DFT results

HSE06 run on Rb2MoI5Br [Fmm2] finished: computed bandgap = 0.2 eV